{"formula": "low-density amorphous InGaZnO₄ (4.75 g/cm³)", "case": "In atom (with a share of the trapped electrons; neighbours O at 2.11, 2.11 and 2.17 Å; nearest metal Ga at 2.68 Å; 1.59 Å from the defect) at an O vacancy (charge 0; the missing O was bonded to 1 In and 2 Ga; nearest metals In at 1.6 Å, Ga at 1.6 Å, Ga at 2.5 Å, Ga at 3.3 Å and Ga at 3.6 Å)", "xc": "HSE06 ΔSCF on r²SCAN geometries", "remark": "not checked against measurements; a learned potential made the glass; includes a lasting rearrangement of the glass", "In 3d BE shift vs. mean In BE of the defect-free film [eV]": -0.53}